compound & symmetry & theory & shear modulus [GPa] & Young's modulus [GPa] & ν & crystal density [g/cm3] & bulk modulus [GPa] & A$_U$ \\
\hline
VCr2Si & Ama2 & DFT-r2SCAN & 156 & 370 & 0.19 & 6.46 & 197 & 0.04 \\
HfCoIn & Cmcm, no. 63 & DFT-r2SCAN & 50.8 & 130 & 0.28 & 10.7 & 99.4 & 0.24 \\